Relaxed structures from a DFT study of these cases:
- MoO2Cl2 adsorbed on a full inhibitor layer of 1-octanethiol (bound by OctSH → C8H17S* + ½ H2; 5.9 per nm²) on bare Mo(110)
- the reaction MoO2Cl2 → MoO2Cl* + Cl* at a full inhibitor layer of 1-octanethiol (bound by OctSH → C8H17S* + ½ H2; 5.9 per nm²) on bare Mo(110)
- the reaction MoO2Cl2 → MoO2Cl2* (between the inhibitors) at a full inhibitor layer of 1-octanethiol (bound by OctSH → C8H17S* + ½ H2; 5.9 per nm²) on bare Mo(110)
- the reaction [C8H17S]* + MoO2Cl2 → Cl* + [C8H17S]MoO2Cl* at a full inhibitor layer of 1-octanethiol (bound by OctSH → C8H17S* + ½ H2; 5.9 per nm²) on bare Mo(110)
- MoO2Cl2 adsorbed on a full inhibitor layer of 1-octanethiol (bound by OctSH → C8H17S* + ½ H2; 5.9 per nm²), less one molecule per cell, on bare Mo(110)
- the reaction MoO2Cl2 → MoO2Cl2* (between the inhibitors) at a full inhibitor layer of 1-octanethiol (bound by OctSH → C8H17S* + ½ H2; 5.9 per nm²), less one molecule per cell, on bare Mo(110)
- the reaction MoO2Cl2 → MoOCl2* + O* at a full inhibitor layer of 1-octanethiol (bound by OctSH → C8H17S* + ½ H2; 5.9 per nm²), less one molecule per cell, on bare Mo(110)
- the reaction [C8H17S]* + MoO2Cl2 → Cl* + [C8H17S]MoO2Cl at a full inhibitor layer of 1-octanethiol (bound by OctSH → C8H17S* + ½ H2; 5.9 per nm²), less one molecule per cell, on bare Mo(110)

They can include metastable forms and reference structures, such as a clean host or a free molecule. Learned potentials proposed many of the starting structures, and made any amorphous part.

A slab (C72Cl2H153Mo89O2S9), relaxed in r2SCAN+rVV10 with the first 44 atoms held:
327
Lattice="12.9631 0 0 -6.1003 11.8623 0 0 0 37.5" pbc="T T F"
Mo 6.482 0 6
Mo 9.15 0.539 6
Mo 11.819 1.078 6
Mo 1.525 1.618 6
Mo 4.194 2.157 6
Mo 6.863 2.696 6
Mo 9.532 3.235 6
Mo -0.762 3.774 6
Mo 1.906 4.314 6
Mo 4.575 4.853 6
Mo 7.244 5.392 6
Mo -3.05 5.931 6
Mo -0.381 6.47 6
Mo 2.288 7.01 6
Mo 4.957 7.549 6
Mo 7.625 8.088 6
Mo -2.669 8.627 6
Mo 0 9.166 6
Mo 2.669 9.706 6
Mo 5.338 10.245 6
Mo -4.957 10.784 6
Mo -2.288 11.323 6
Mo 0 0 8.223
Mo 2.669 0.539 8.223
Mo 5.338 1.078 8.223
Mo 8.007 1.618 8.223
Mo 10.676 2.157 8.223
Mo 0.381 2.696 8.223
Mo 3.05 3.235 8.223
Mo 5.719 3.774 8.223
Mo 8.388 4.314 8.223
Mo -1.906 4.853 8.223
Mo 0.763 5.392 8.223
Mo 3.431 5.931 8.223
Mo 6.1 6.47 8.223
Mo 8.769 7.01 8.223
Mo -1.525 7.549 8.223
Mo 1.144 8.088 8.223
Mo 3.813 8.627 8.223
Mo 6.482 9.166 8.223
Mo -3.813 9.706 8.223
Mo -1.144 10.245 8.223
Mo 1.525 10.784 8.223
Mo 4.194 11.323 8.223
Mo 9.163 0.529 10.434
Mo 11.812 1.105 10.428
Mo 1.511 1.644 10.45
Mo 6.84 2.709 10.405
Mo 9.554 3.205 10.432
Mo 7.229 5.398 10.436
Mo -3.043 5.966 10.436
Mo 4.939 7.571 10.417
Mo 2.635 9.71 10.43
Mo 5.361 10.224 10.439
Mo -4.953 10.776 10.447
Mo -2.312 11.335 10.427
Mo 4.19 2.168 10.501
Mo -0.782 3.767 10.47
Mo 1.887 4.321 10.46
Mo 4.555 4.862 10.497
Mo -0.37 6.485 10.467
Mo 2.274 7.011 10.468
Mo 7.609 8.091 10.467
Mo -2.661 8.62 10.477
Mo 0.005 9.178 10.463
Mo 0.403 11.837 10.456
Mo 5.398 1.021 12.535
Mo 8.462 4.294 12.463
Mo 3.86 8.591 12.538
Mo 4.231 11.277 12.514
Mo -6.055 11.834 12.533
Mo 7.936 1.718 12.648
Mo -1.832 4.818 12.608
Mo 0.746 5.402 12.612
Mo 6.182 6.5 12.586
Mo -3.835 9.642 12.557
Mo 2.703 0.494 12.713
Mo 10.615 2.101 12.728
Mo 2.965 3.28 12.662
Mo 3.518 5.899 12.659
Mo 8.835 6.931 12.716
Mo -1.553 7.581 12.664
Mo 1.187 8.074 12.676
Mo -1.141 10.225 12.726
Mo 1.581 10.795 12.714
Mo 0.412 2.599 12.751
Mo 6.464 9.183 12.794
Mo 5.731 3.733 12.938
O 4.271 -0.001 13.98
O 6.406 2.059 14.052
S 9.171 0.539 14.336
S 7.281 5.199 14.313
Mo 4.28 2.055 14.507
S -1.343 3.431 14.509
S 5.047 7.987 14.511
S -5.264 10.641 14.456
S 1.589 6.551 14.583
S 0.301 9.736 14.622
S -2.709 6.886 14.705
S 1.888 2.273 14.801
Cl 4.229 4.517 14.895
H 7.52 1.133 15.93
H 9.714 3.67 15.907
H -0.238 7.331 15.932
H -4.26 8.309 15.891
H 3.275 8.713 15.944
H -1.37 10.877 15.896
H 5.886 11.284 15.857
C 8.591 0.958 16.044
H -0.085 5.575 16.014
C 6.964 11.291 16.041
H 0.431 0.47 16.056
C 10.778 3.746 16.138
C 7.006 5.561 16.098
H 5.969 5.882 16.111
C 0.468 6.512 16.065
C -3.232 8.007 16.102
C 4.356 8.671 16.109
H -2.612 8.906 16.111
H 4.738 9.689 16.192
C -0.34 10.63 16.15
H 0.199 11.569 16.225
H 9.05 1.919 16.267
H 0.686 3.761 16.265
H -1.975 4.8 16.329
H 7.633 6.425 16.315
C 1.653 3.268 16.353
H 2.43 4.029 16.35
H 6.834 3.476 16.612
H 2.391 10.824 16.838
Cl 4.886 1.847 16.897
C 7.218 4.402 17.047
H 10.954 1.834 17.144
C 2.816 11.797 17.105
H 8.284 4.264 17.242
H 9.435 6.183 17.186
H 4.302 6.809 17.164
H 7.071 9.505 17.228
H 3.901 11.656 17.173
C 11.229 2.883 17.295
C 1.267 6.64 17.348
H 5.814 7.684 17.332
C 4.727 7.811 17.296
H -0.704 8.838 17.281
C 7.363 10.558 17.301
H 2.555 1.641 17.426
H -0.648 2.904 17.355
H 2.087 5.913 17.356
C -3.113 7.178 17.373
H 1.732 7.63 17.375
C -0.27 9.83 17.435
H -4.508 10.573 17.4
C 1.767 2.379 17.579
H -2.054 7.004 17.582
H 0.839 1.825 17.72
H 0.771 9.669 17.738
H 5.409 4.752 18.14
H -2.088 10.623 18.286
C 8.367 0.424 18.442
H 7.284 0.555 18.354
C 6.484 4.696 18.353
H 8.101 7.877 18.419
H 5.635 11.159 18.448
H -0.052 5.44 18.549
C 6.727 11.183 18.543
H 0.129 0.379 18.597
H 8.765 1.426 18.638
H 9.58 3.388 18.595
C 10.674 3.404 18.618
C 0.403 6.439 18.588
H -0.428 7.149 18.573
C -3.79 7.748 18.611
C 4.264 8.394 18.623
H 3.177 8.53 18.613
C -1.03 10.532 18.567
H 2.932 3.827 18.664
H -2.013 4.46 18.726
H 6.779 5.692 18.71
H 4.69 9.393 18.748
H -0.676 11.562 18.667
C 2.07 3.172 18.845
H -3.401 8.749 18.833
H 1.224 3.829 19.079
H 6.315 2.713 19.174
C 6.716 3.688 19.47
H 2.172 10.392 19.474
H 7.793 3.552 19.627
H 8.923 5.857 19.616
C 2.588 11.394 19.631
H 4.214 6.53 19.7
H 3.674 11.258 19.707
H 10.865 1.58 19.756
C 11.156 2.635 19.841
C 9.368 6.84 19.82
H 5.745 7.367 19.791
C 4.659 7.526 19.809
H -1.331 8.808 19.834
H 6.845 9.454 19.825
C 7.149 10.507 19.839
H -0.709 2.644 19.875
H 2.023 5.962 19.936
C 1.143 6.616 19.905
C -0.907 9.818 19.907
H -4.718 10.501 19.894
H 1.672 1.42 20.038
H 3.367 1.856 19.953
C 2.358 2.277 20.048
H -2.523 6.655 19.961
H 1.521 7.644 19.962
H 0.156 9.68 20.148
H 5.005 4.276 20.634
C 6.087 4.153 20.776
C 8.161 0.11 20.934
H 7.075 0.244 20.856
H -2.652 10.655 20.866
H 6.471 5.154 21.014
H 7.705 7.544 20.994
H 5.497 11.195 21.042
H 0.039 0.369 21.108
H 8.574 1.118 21.07
H 9.499 3.242 21.066
C 10.595 3.222 21.13
H -0.09 5.297 21.068
C 0.259 6.338 21.113
H -0.641 6.962 21.054
C 8.788 7.409 21.106
C 4.264 8.127 21.148
C -1.575 10.559 21.06
C 6.594 11.178 21.088
H -1.19 11.587 21.102
H -2.062 4.272 21.212
H 3.185 8.314 21.162
H -3.767 8.416 21.269
H 4.737 9.11 21.256
C 2.203 3.007 21.376
H 1.179 3.399 21.443
H 2.859 3.889 21.395
H 5.875 2.259 21.792
C 6.34 3.239 21.967
H 1.952 10.128 22.043
H 7.417 3.047 22.059
H 8.598 5.567 22.216
H 4.151 6.275 22.237
H 3.466 10.982 22.231
C 2.381 11.132 22.161
H 10.698 1.425 22.316
C 9.066 6.554 22.335
H 5.714 7.052 22.32
C 4.635 7.255 22.338
C 11.005 2.477 22.391
H -2.818 6.364 22.407
H -1.792 8.878 22.393
H 6.724 9.444 22.36
C -1.354 9.885 22.409
H -4.825 10.47 22.399
C 7.041 10.495 22.372
H 1.913 1.203 22.511
H -0.862 2.463 22.471
H 1.854 5.983 22.518
C 0.939 6.586 22.45
H 1.26 7.635 22.501
H 3.537 1.851 22.615
C 2.478 2.141 22.598
H -0.277 9.739 22.568
H 4.749 4.022 23.173
C 5.824 3.831 23.271
H 6.888 0.035 23.378
H 6.287 4.813 23.42
H -3.003 10.812 23.436
C 1.872 11.755 23.452
H -0.032 0.354 23.642
H 8.399 0.897 23.555
H 9.317 3.104 23.559
H -0.293 5.236 23.573
C 0.043 6.279 23.642
H -0.862 6.896 23.578
C 8.582 7.201 23.625
H 7.504 7.384 23.553
C -1.927 10.667 23.584
H 5.424 11.183 23.609
C 6.521 11.165 23.636
H -1.494 11.674 23.587
C 10.411 3.092 23.652
H 10.71 4.143 23.713
C 4.255 7.877 23.674
H 3.18 8.081 23.679
H -3.923 8.193 23.72
H 4.744 8.854 23.765
C 2.112 2.826 23.909
H 1.056 3.121 23.871
H 2.678 3.762 23.999
H 5.632 1.967 24.364
C 6.081 2.956 24.488
H 7.153 2.807 24.647
H 1.769 9.926 24.61
C 2.2 10.928 24.686
H 8.404 5.389 24.805
H 4.126 6.029 24.8
H 3.281 10.805 24.804
H 10.487 1.322 24.906
C 10.812 2.366 24.928
C 8.878 6.373 24.867
H 5.69 6.827 24.925
C 4.613 7.005 24.87
C -1.675 9.997 24.927
C 6.992 10.48 24.912
H -3.01 6.211 24.983
C 0.725 6.511 24.982
H -2.121 8.999 24.961
H 6.653 9.442 24.951
H -4.879 10.466 24.969
H 1.773 1.032 25.077
C 2.358 1.954 25.132
H -1.065 2.366 25.054
H 1.611 5.879 25.084
H 1.049 7.55 25.082
H -0.603 9.883 25.111
H 3.41 1.671 25.206
H 5.667 3.399 25.397
H 1.814 11.39 25.597
H 10.373 2.834 25.811
H 0.059 6.29 25.818
H 8.515 6.863 25.773
H 4.302 7.466 25.81
H -2.095 10.577 25.752
H 6.618 10.989 25.803
H 2.085 2.467 26.056

A slab (C72Cl2H153Mo89O2S9), relaxed in r2SCAN+rVV10 with the first 44 atoms held:
327
Lattice="12.9631 0 0 -6.1003 11.8623 0 0 0 37.5" pbc="T T F"
Mo 6.482 0 6
Mo 9.15 0.539 6
Mo 11.819 1.078 6
Mo 1.525 1.618 6
Mo 4.194 2.157 6
Mo 6.863 2.696 6
Mo 9.532 3.235 6
Mo -0.762 3.774 6
Mo 1.906 4.314 6
Mo 4.575 4.853 6
Mo 7.244 5.392 6
Mo -3.05 5.931 6
Mo -0.381 6.47 6
Mo 2.288 7.01 6
Mo 4.957 7.549 6
Mo 7.625 8.088 6
Mo -2.669 8.627 6
Mo 0 9.166 6
Mo 2.669 9.706 6
Mo 5.338 10.245 6
Mo -4.957 10.784 6
Mo -2.288 11.323 6
Mo 0 0 8.223
Mo 2.669 0.539 8.223
Mo 5.338 1.078 8.223
Mo 8.007 1.618 8.223
Mo 10.676 2.157 8.223
Mo 0.381 2.696 8.223
Mo 3.05 3.235 8.223
Mo 5.719 3.774 8.223
Mo 8.388 4.314 8.223
Mo -1.906 4.853 8.223
Mo 0.763 5.392 8.223
Mo 3.431 5.931 8.223
Mo 6.1 6.47 8.223
Mo 8.769 7.01 8.223
Mo -1.525 7.549 8.223
Mo 1.144 8.088 8.223
Mo 3.813 8.627 8.223
Mo 6.482 9.166 8.223
Mo -3.813 9.706 8.223
Mo -1.144 10.245 8.223
Mo 1.525 10.784 8.223
Mo 4.194 11.323 8.223
Mo 6.492 0.004 10.418
Mo 9.17 0.545 10.447
Mo 11.798 1.095 10.408
Mo 1.556 1.597 10.433
Mo -0.75 3.781 10.438
Mo 1.897 4.349 10.445
Mo 9.888 5.941 10.398
Mo 4.973 7.563 10.437
Mo 7.581 8.122 10.4
Mo -2.655 8.62 10.439
Mo 2.668 9.699 10.43
Mo -4.947 10.783 10.432
Mo 4.175 2.154 10.456
Mo 6.874 2.708 10.468
Mo 9.553 3.259 10.455
Mo 4.586 4.862 10.463
Mo 7.239 5.379 10.486
Mo -0.4 6.47 10.48
Mo 2.279 7.011 10.509
Mo -0.003 9.146 10.538
Mo 5.323 10.235 10.465
Mo -2.268 11.334 10.49
Mo 0.42 2.616 12.518
Mo 8.773 7.052 12.482
Mo 6.861 11.86 12.548
Mo 8.122 1.716 12.593
Mo 3.107 3.175 12.585
Mo 5.702 3.741 12.63
Mo -1.88 4.81 12.571
Mo 3.457 5.917 12.634
Mo 1.124 8.028 12.643
Mo -3.803 9.664 12.568
Mo 1.533 10.854 12.609
Mo 4.224 11.4 12.591
Mo 2.615 0.47 12.74
Mo 5.464 1.063 12.709
Mo 10.705 2.178 12.719
Mo 6.115 6.489 12.672
Mo 3.861 8.648 12.689
Mo 6.497 9.207 12.713
Mo -1.14 10.11 12.728
Mo 8.391 4.395 12.757
Mo 0.824 5.319 12.755
Mo -1.652 7.454 12.764
O -0.037 11.354 13.972
S 3.832 1.752 14.405
S -0.617 3.783 14.354
Cl 2.277 9.307 14.433
S -4.902 10.954 14.404
S 6.602 4.945 14.489
S 9.735 6.136 14.455
S 9.552 0.85 14.597
S 5.33 8.243 14.617
S 2.373 5.305 14.729
S -0.745 8.639 14.661
Mo 7.166 0.919 14.93
H 11.39 1.735 15.711
O 6.805 2.338 15.776
H -3.858 8.033 15.776
H 7.934 6.73 15.932
H 3.003 7.325 15.933
H 1.543 0.801 16.031
H 1.263 7.029 16.042
C 8.996 6.966 15.975
H 5.784 10.181 16.007
H 12.868 0.146 16.099
C 10.368 1.628 16.07
C 3.69 2.396 16.127
H 9.92 2.623 16.142
H 4.327 3.276 16.098
C -0.754 4.36 16.117
H 4.842 5.045 16.09
H -0.278 5.345 16.11
C 2.248 6.558 16.108
C 5.093 9.348 16.116
H 4.074 9.734 16.057
H -1.286 10.467 16.057
C -5.136 11.741 16.092
H 2.655 2.742 16.178
H -1.827 4.506 16.239
C 5.911 5.236 16.193
H -2.516 9.202 16.242
C -1.446 9.397 16.211
H 6.022 6.315 16.293
Cl 1.354 11.256 16.805
H 0.876 3.373 17.14
H -2.225 6.511 17.128
H 5.125 1.243 17.241
H -0.615 2.47 17.162
C -0.209 3.478 17.222
H 7.638 4.411 17.173
H 0.365 8.925 17.237
H 3.782 11.722 17.21
H 3.495 0.586 17.303
C 4.068 1.517 17.297
C -3.31 6.515 17.26
H 7.642 9.964 17.296
H -3.704 10.639 17.255
C -4.764 10.907 17.297
C 10.292 0.855 17.38
H 6.195 3.493 17.43
C 6.564 4.513 17.356
C 2.463 5.853 17.435
H 4.698 7.654 17.37
H 6.351 8.224 17.449
C 5.309 8.562 17.393
H 1.866 4.94 17.463
H 3.503 5.519 17.506
H 9.37 5.477 17.471
C -0.706 8.923 17.451
H 11.313 0.704 17.748
H -0.98 7.89 17.69
H 8.458 1.696 18.142
H -3.265 8.399 18.297
H -0.667 10.845 18.403
C 9.489 1.54 18.48
H 4.321 3.276 18.515
H -1.679 4.314 18.538
C -3.647 7.389 18.466
H 0 0.13 18.591
H 1.628 0.752 18.577
C 3.802 2.312 18.578
H 2.735 2.564 18.637
C -0.605 4.09 18.565
H 6.763 6.237 18.641
H 1.068 6.97 18.639
H 8.231 7.495 18.571
H 3.904 9.651 18.607
C -5.049 11.683 18.581
H 9.914 2.534 18.677
H -0.108 5.06 18.689
C 6.326 5.236 18.673
C 2.125 6.682 18.668
H 2.687 7.624 18.666
C 4.958 9.349 18.651
C -0.953 9.822 18.662
H 5.534 10.28 18.683
H 5.25 5.393 18.822
H -2.02 9.847 18.907
H -1.986 6.657 19.622
H 0.895 9.322 19.642
H 2.838 11.653 19.599
H -0.862 2.262 19.674
H 7.948 4.265 19.709
C 9.513 0.712 19.76
H 5.301 1.388 19.81
H 0.734 2.968 19.843
C -0.333 3.218 19.782
C -3.064 6.819 19.754
H 3.728 0.631 19.925
C 4.226 1.606 19.855
H 6.397 3.491 19.928
C 6.882 4.474 19.867
H 1.888 4.937 19.901
H 9.47 5.824 19.927
C 2.411 5.901 19.945
H 4.644 7.613 19.888
C 5.217 8.547 19.921
C -0.173 9.37 19.889
H 7.632 9.979 19.866
H -3.7 10.612 19.872
C -4.754 10.912 19.857
H 10.547 0.391 19.953
H 3.479 5.647 19.986
H 6.272 8.243 19.951
H -0.471 8.345 20.147
H 7.94 1.69 20.876
H -2.775 8.64 20.869
H 0.104 11.238 20.932
C 9.001 1.435 20.998
H 4.432 3.397 21.036
H -1.84 4.171 20.979
C -3.292 7.681 20.988
H -0.019 0.157 21.102
H 1.611 0.791 21.089
C 3.919 2.429 21.1
H 9.531 2.392 21.097
H 2.846 2.669 21.123
C -0.777 3.909 21.064
H 7.217 6.189 21.118
H 8.605 7.926 21.077
C -0.374 10.265 21.106
C -5.063 11.718 21.111
H -0.245 4.865 21.157
C 6.687 5.23 21.173
C 2.023 6.622 21.225
H 0.951 6.857 21.203
C 4.88 9.304 21.196
H 3.821 9.596 21.18
H 5.444 10.244 21.221
H -1.445 10.479 21.229
H 5.625 5.489 21.284
H 2.536 7.591 21.271
H -1.757 6.75 22.178
H 2.503 11.567 22.226
H 10.245 0.301 22.336
C 9.197 0.627 22.276
H 11.823 2.161 22.27
C -0.563 3.093 22.33
H 8.204 4.204 22.308
C -2.822 7.004 22.268
H 1.23 9.459 22.307
H 5.375 1.485 22.372
C 4.305 1.733 22.396
H 0.491 2.789 22.399
C 7.144 4.471 22.409
H 1.813 4.853 22.433
H 9.618 6.045 22.38
H 4.598 7.574 22.45
C 0.152 9.651 22.396
H 7.625 10.038 22.427
H -3.702 10.656 22.392
C -4.755 10.967 22.397
H 3.782 0.77 22.462
H 6.604 3.517 22.469
H 3.407 5.567 22.494
C 2.337 5.817 22.477
H 6.228 8.205 22.465
C 5.172 8.509 22.461
H -0.312 8.665 22.535
H -2.481 8.782 23.425
C 8.847 1.398 23.54
H 7.794 1.701 23.503
H -2.004 4.163 23.511
C -3.037 7.843 23.52
H 0.423 11.454 23.535
H 1.654 0.843 23.619
H 9.423 2.33 23.555
C 4.005 2.559 23.639
H 2.942 2.83 23.645
H 4.55 3.508 23.582
C -0.953 3.856 23.588
H -0.376 4.788 23.631
H 7.499 6.197 23.634
H -4.094 8.129 23.586
C -0.112 10.503 23.63
H 0.017 0.233 23.657
C 6.935 5.259 23.695
H 0.901 6.794 23.743
C 4.865 9.279 23.738
H 3.812 9.584 23.73
H 5.443 10.211 23.741
H -1.176 10.765 23.665
C -5.032 11.78 23.654
H 5.88 5.553 23.769
C 1.968 6.538 23.766
H 2.499 7.496 23.805
C 9.112 0.614 24.817
H -1.566 6.83 24.752
C -2.62 7.121 24.793
H 10.16 0.309 24.879
H 5.415 1.553 24.946
C 4.359 1.836 24.931
H 11.613 2.152 24.868
C -0.741 3.059 24.866
H 8.393 4.194 24.899
C 7.342 4.492 24.945
H 9.76 6.207 24.933
H 1.336 9.515 24.913
C 0.282 9.808 24.926
C -4.717 11.018 24.933
H 2.408 11.567 24.854
H 3.776 0.917 25.038
H 0.303 2.75 24.967
H 1.707 4.788 25.02
C 2.276 5.722 25.013
H 4.556 7.576 25.045
H 6.213 8.169 25.025
C 5.166 8.482 24.999
H 7.634 10.116 25.012
H -3.669 10.702 24.952
H 6.751 3.579 25.054
H 3.336 5.456 25.055
H -0.304 8.897 25.071
H 8.881 1.204 25.706
H -2.761 7.746 25.677
H 4.167 2.458 25.808
H -1.005 3.64 25.752
H 7.203 5.091 25.847
H 0.124 10.451 25.794
H -4.9 11.625 25.821
H 2.031 6.269 25.925
H 4.968 9.064 25.902

A slab (C64ClH136Mo88S8), relaxed in r2SCAN+rVV10 with the first 44 atoms held:
297
Lattice="12.9631 0 0 -6.1003 11.8623 0 0 0 37.5" pbc="T T F"
Mo 6.482 0 6
Mo 9.15 0.539 6
Mo 11.819 1.078 6
Mo 1.525 1.618 6
Mo 4.194 2.157 6
Mo 6.863 2.696 6
Mo 9.532 3.235 6
Mo -0.762 3.774 6
Mo 1.906 4.314 6
Mo 4.575 4.853 6
Mo 7.244 5.392 6
Mo -3.05 5.931 6
Mo -0.381 6.47 6
Mo 2.288 7.01 6
Mo 4.957 7.549 6
Mo 7.625 8.088 6
Mo -2.669 8.627 6
Mo 0 9.166 6
Mo 2.669 9.706 6
Mo 5.338 10.245 6
Mo -4.957 10.784 6
Mo -2.288 11.323 6
Mo 0 0 8.223
Mo 2.669 0.539 8.223
Mo 5.338 1.078 8.223
Mo 8.007 1.618 8.223
Mo 10.676 2.157 8.223
Mo 0.381 2.696 8.223
Mo 3.05 3.235 8.223
Mo 5.719 3.774 8.223
Mo 8.388 4.314 8.223
Mo -1.906 4.853 8.223
Mo 0.763 5.392 8.223
Mo 3.431 5.931 8.223
Mo 6.1 6.47 8.223
Mo 8.769 7.01 8.223
Mo -1.525 7.549 8.223
Mo 1.144 8.088 8.223
Mo 3.813 8.627 8.223
Mo 6.482 9.166 8.223
Mo -3.813 9.706 8.223
Mo -1.144 10.245 8.223
Mo 1.525 10.784 8.223
Mo 4.194 11.323 8.223
Mo 11.809 1.089 10.415
Mo 1.539 1.602 10.441
Mo 9.551 3.233 10.431
Mo 1.886 4.337 10.43
Mo -0.396 6.474 10.448
Mo 4.947 7.575 10.435
Mo -2.309 11.333 10.421
Mo 0.394 11.844 10.448
Mo 9.155 0.537 10.467
Mo 4.198 2.157 10.454
Mo 6.866 2.704 10.457
Mo -0.766 3.787 10.46
Mo 4.594 4.849 10.474
Mo 7.233 5.392 10.47
Mo 9.895 5.963 10.451
Mo 2.287 7 10.452
Mo 7.603 8.094 10.454
Mo -2.674 8.612 10.46
Mo 0.005 9.157 10.453
Mo 2.655 9.719 10.453
Mo 5.343 10.246 10.457
Mo -4.948 10.78 10.464
Mo 5.353 1.032 12.554
Mo 8.065 1.613 12.595
Mo 10.686 2.157 12.643
Mo 0.403 2.685 12.581
Mo 3.02 3.21 12.557
Mo 8.389 4.258 12.585
Mo -1.859 4.85 12.606
Mo 3.436 5.951 12.641
Mo 6.12 6.44 12.613
Mo 1.15 8.079 12.583
Mo 3.849 8.596 12.606
Mo -3.816 9.696 12.589
Mo -1.141 10.225 12.56
Mo 4.218 11.371 12.597
Mo 6.844 11.853 12.58
Mo 2.686 0.544 12.735
Mo 0.815 5.395 12.678
Mo 8.823 6.999 12.674
Mo -1.529 7.546 12.706
Mo 6.478 9.151 12.708
Mo 1.518 10.755 12.704
Mo 5.675 3.702 12.767
S 4.239 2.233 14.373
S -1.062 3.438 14.392
S 6.986 5.045 14.382
S 0.154 9.533 14.447
S -4.758 11.155 14.43
Cl 8.806 0.154 14.622
S 2.19 5.387 14.697
S -2.78 6.833 14.704
S 5.152 8.354 14.651
H 2.376 7.672 15.54
H -2.603 9.086 15.617
H 5.336 10.592 15.609
H 0.19 11.538 15.729
H 1.324 1.209 15.82
H 4.142 3.902 16.022
C 2.1 6.714 15.987
C -2.874 8.117 16.042
C 5.08 9.614 16.025
C 0.049 10.5 16.042
C 1.235 0.15 16.079
C 4.114 2.816 16.127
C 6.946 5.584 16.149
H 7.064 6.667 16.068
C -1.348 3.73 16.207
H -1.604 4.792 16.232
H 1.056 6.762 16.312
H -3.922 8.16 16.356
H 4.038 9.64 16.355
H -0.986 10.375 16.371
H -5.887 11.831 16.424
H 3.107 2.543 16.452
H 10.731 3.15 16.48
H 5.931 5.384 16.499
H 6.171 2.449 16.632
H 0.775 3.695 16.56
H 8.982 5.082 16.595
H 4.056 6.317 16.733
H 2.046 10.105 16.695
H -2.834 11.726 16.702
H -0.93 7.669 16.81
H 7.045 9.228 16.785
C 5.178 2.314 17.077
C -0.148 3.429 17.089
C 7.998 4.994 17.066
C 3.029 6.311 17.118
C 6.008 9.176 17.142
C 1.033 10.087 17.11
C -3.844 11.577 17.105
H 7.814 3.927 17.235
C -1.964 7.68 17.176
H 5.058 1.24 17.256
H -0.099 2.357 17.304
H -3.948 10.505 17.301
H 2.809 5.275 17.407
H -2.203 6.643 17.439
H 5.817 8.119 17.367
H 0.837 9.057 17.422
H 7.309 0.178 17.997
H 3.21 8.223 18.104
H 2.237 1.568 18.202
H 5.248 4.151 18.194
H -0.158 5.292 18.159
H 8.189 6.82 18.18
H -1.802 9.573 18.204
H 6.019 11.042 18.245
C 0.959 11.02 18.316
C 2.085 0.501 18.403
C 5.068 3.087 18.391
C -0.238 4.222 18.393
C 7.968 5.764 18.386
C 2.948 7.19 18.357
C -2.06 8.533 18.433
C 5.86 9.973 18.433
H 1.046 0.409 18.743
H 1.911 7.217 18.718
H -0.075 11.059 18.682
H 4.033 3.028 18.753
H -1.233 4.082 18.833
H 6.946 5.75 18.787
H -3.101 8.551 18.782
H 4.828 9.88 18.791
H 1.811 3.911 19.001
H 7.038 2.642 19.142
H 9.95 5.298 19.089
H 4.894 6.681 19.12
H 2.914 10.609 19.1
H 4.054 0.13 19.189
H -0.123 8.002 19.2
H 7.845 9.587 19.172
C 0.805 3.851 19.438
C 3.012 0.063 19.528
C 5.999 2.618 19.497
C 8.92 5.265 19.464
C 3.854 6.688 19.474
C 6.81 9.49 19.523
C 1.877 10.602 19.457
C -1.162 8.026 19.554
H 5.787 1.571 19.738
H 0.664 2.806 19.736
H 8.71 4.212 19.691
H 3.606 5.642 19.698
H 6.649 8.416 19.687
H 1.66 9.563 19.736
H -1.421 6.986 19.788
H -3.263 10.869 19.758
H 8.062 0.668 20.412
H 0.963 5.779 20.386
H 6.087 4.517 20.506
H 9.032 7.148 20.493
H 4.01 8.557 20.526
H 3.031 1.949 20.562
H -1.011 9.914 20.571
C 0.729 4.745 20.67
C 8.812 6.1 20.734
C 3.76 7.513 20.748
H 6.788 11.305 20.682
C 1.766 11.488 20.69
C 2.84 0.894 20.793
C 5.866 3.471 20.753
C -1.242 8.87 20.817
C 6.649 10.228 20.844
H -0.308 4.761 21.03
H 1.791 0.846 21.116
H 4.819 3.459 21.083
H 7.769 6.089 21.079
H 2.717 7.524 21.092
H 0.733 11.463 21.062
H -2.278 8.873 21.183
H 5.617 10.108 21.196
H 3.747 11.155 21.444
H 2.678 4.289 21.471
H -2.201 5.697 21.548
H 5.7 7.033 21.542
H 4.786 0.501 21.617
H 7.804 3.03 21.574
H 0.723 8.44 21.575
H -4.326 9.881 21.588
C 1.636 4.315 21.815
C 2.715 11.081 21.81
C 3.738 0.459 21.941
C 6.756 3.024 21.903
C 9.716 5.652 21.874
C 4.653 7.009 21.873
C -0.316 8.401 21.929
C 7.602 9.75 21.93
H 1.39 3.287 22.109
H 9.517 4.599 22.112
H 4.428 5.955 22.078
H 7.471 8.671 22.082
H 2.558 10.024 22.059
H 6.53 1.983 22.159
H -0.515 7.346 22.155
H -2.557 11.269 22.182
H 1.78 6.252 22.733
H 8.74 1.122 22.801
H 3.742 2.361 22.934
H 6.813 4.94 22.869
H -3.261 7.555 22.866
H 4.684 8.878 22.927
C 1.528 5.229 23.029
H -0.297 10.288 22.953
C 8.67 0.063 23.069
C 6.613 3.897 23.142
C 9.543 6.502 23.127
H -5.471 11.556 23.088
C 3.568 1.31 23.192
C 4.513 7.82 23.155
C -0.443 9.23 23.201
C 7.413 10.475 23.256
H 0.482 5.26 23.355
H 2.525 1.253 23.526
H 5.57 3.871 23.479
H 8.502 6.431 23.465
H 3.477 7.752 23.508
H 1.563 11.784 23.481
H -1.47 9.148 23.579
H 6.394 10.299 23.616
H 4.618 11.82 23.758
H 3.46 4.759 23.893
H 6.5 7.456 23.934
H 1.57 8.939 23.945
H 5.541 0.965 24.017
H 8.575 3.494 23.972
H -1.443 6.222 23.963
H -3.528 10.241 23.996
C 3.613 11.604 24.129
C 2.409 4.799 24.193
C 4.495 0.904 24.329
C 7.528 3.483 24.286
C -2.488 6.112 24.264
C 5.46 7.377 24.261
C 0.539 8.82 24.289
C -4.552 10.048 24.323
H 3.585 10.547 24.409
H 5.282 6.336 24.541
H 8.33 8.979 24.535
H 7.301 2.471 24.629
H 2.133 3.804 24.552
H 10.324 5.073 24.564
H 0.405 7.772 24.57
H -1.792 11.738 24.646
H 9.561 0.331 25.036
H 2.332 5.493 25.033
H 7.431 4.156 25.141
H -2.644 6.74 25.144
H 4.371 1.552 25.2
H 5.347 7.99 25.158
H 0.419 9.427 25.189
H -4.708 10.588 25.259
